First-principles data

[WC] In5GaAs4Sb2 (C222) (remark: doubtful: it includes the strain energy of another functional's geometry): energy of formation = -0.1 eV/atom
[PBEsol] HfPt2 (I4/mmm): energy of formation = -1.0 eV/atom